Nd3CuAl5 in Imma | r²SCAN | V/N 20.8 Å³/atom
Li4TeI2 in P-3m1, No. 164 | r2SCAN+rVV10 | V/N 27.9 Å³/atom
chalcopyrite CuGaTe2 in I-42d | HSE06+D3 | V/N 26.2 Å³/atom
NaGaSiTe4 in I-4, No. 82 | r2SCAN+rVV10 | V/N 32.9 Å³/atom